## rhombohedral In₂O₃, (0001) surface plane, 4.9 Å film
GGA-PBE results
electron affinity χ: 4.40 eV
experimental value: In2O3 (Ia-3): electron affinity = 4.5 eV

## orthorhombic Pb₃SSe₂ (Immm), (010) surface plane, 6.0 Å film
GGA-PBEsol results
electron affinity χ: 3.17 eV

## PtS2 (P-3m1), sheet, 5 layers
r²SCAN results
electron affinity χ: 4.99 eV

## GaN, (110)-oriented slab, about 11 Å thick
GGA-PBEsol results
electron affinity χ: 4.26 eV

## rhombohedral Cs₂O (R-3m), (11-20) surface plane, 8.5 Å film
GGA-PBE results
electron affinity χ: 1.43 eV
experimental value: Cs2O (R-3m): electron affinity = 0.6 eV

## Sn3S4Se2, P substituting for S (site 2 of 4) in a sheet, 1 in 12
HSE results
remark: doubtful
electron affinity χ: 5.98 eV

## BP, (110)-oriented slab, about 10 Å thick, with As for the outermost P
LAK results
electron affinity χ: 4.54 eV

## rhombohedral ordered Ga₀.₄Al₀.₆As₀.₈Sb₀.₂ (R3m), (11-20) surface plane, 4.1 Å film
PBE+D3 results
electron affinity χ: 3.50 eV

## B2NP (R3m), (11-20) surface, 7.3 Å film
GGA-PBE results
electron affinity χ: 4.82 eV

## hexagonal BAs (P-6m2), atomically thin sheet, 2 layers
rev-vdW-DF2 results
remark: doubtful
electron affinity χ: 4.52 eV

## ordered Hf₀.₇₅Zr₀.₂₅S₀.₅SeTe₀.₅, atomically thin sheet
r2SCAN+rVV10 results
electron affinity χ: 4.90 eV

## ordered Ta₀.₅Nb₀.₅SeSI₂, atomically thin sheet
r²SCAN results
electron affinity χ: 3.66 eV

## trigonal ordered In₀.₅Ga₀.₅As (P3m1), (11-20) surface plane, 8.4 Å film
r2SCAN+D3(BJ) results
electron affinity χ: 3.94 eV

## trigonal BiLaS₃ (P3m1), (11-20) surface plane, 6.9 Å film
LAK results
electron affinity χ: 3.01 eV

## rhombohedral ordered Sc₀.₅Ga₀.₅N (R-3m), (10-10) surface plane, 3.6 Å film
LDA results
electron affinity χ: 3.86 eV

## orthorhombic SnPbO₂ (Pmma), atomically thin sheet, 2 layers
vdW-DF-cx results
electron affinity χ: 2.74 eV

## rock-salt MgO, (110) surface plane, 13.4 Å film
LDA results
electron affinity χ: 2.39 eV
experimental value: MgO (rocksalt, Fm-3m): electron affinity = 0.85 eV (300 K)

## SnPtS4 (P2/m), sheet, 2 layers
HSE06@PBE results
electron affinity χ: 4.64 eV

## trigonal AlIn₂Sb₂As (P3m1), (11-20) surface plane, 8.9 Å film
GGA-PBEsol results
electron affinity χ: 3.99 eV

## Cs2FI (P4/mbm), (100) surface, 4.4 Å film
GGA-PBEsol results
electron affinity χ: 1.00 eV

## orthorhombic Sb₂Se₃ (Pnma), atomically thin sheet, 2 layers
r2SCAN+D3(BJ) results
electron affinity χ: 4.19 eV
experimental value: Sb2Se3 (Pnma): electron affinity = 4.15 eV

## monoclinic VTaCdO₆ (Cm), (010) surface plane, 5.5 Å film
GGA-PBEsol results
electron affinity χ: 5.27 eV

## Hg5SSe4 (R3m), (11-20) surface, 8.6 Å film
GGA-PBEsol results
electron affinity χ: 4.76 eV

## chalcopyrite AlCuS₂ (I-42d), (110) surface plane, 3.8 Å film
GGA-PBEsol results
electron affinity χ: 3.07 eV

## rhombohedral Sb₂S₃ (R-3m), atomically thin sheet, 3 layers
HSEsol results
electron affinity χ: 5.15 eV

## MgZn2S2Se (P3m1), (11-20) surface, 7.8 Å film
PBE0@PBE results
electron affinity χ: 2.86 eV

## rhombohedral ordered InP₀.₆As₀.₄ (R3m), (11-20) surface plane, 8.4 Å film
PBEsol+D3(BJ) results
electron affinity χ: 3.84 eV

## monoclinic ordered GeS₀.₂Se₀.₄Te₀.₄ (Cm), (010) surface plane, 6.0 Å film
HSEsol results
remark: doubtful: the cell's symmetry or starting geometry may have kept it from a lower structure
electron affinity χ: 4.21 eV

## MnReS4 (P-1), sheet, 1 layer
LDA results
electron affinity χ: 4.85 eV

## TiZnO₂Cl₂, substitutional Br on the Cl site (BrCl) (next to 2 Ti) in a sheet, 1 in 8
HSE03 results
remark: doubtful
electron affinity χ: 4.96 eV

## GeBiSbTe₃Se, atomically thin sheet
GGA-PBE results
electron affinity χ: 4.33 eV

## trigonal Al₂GaN₃ (P3m1), (11-20) surface plane, 7.8 Å film
HSE06@PBE results
electron affinity χ: 3.15 eV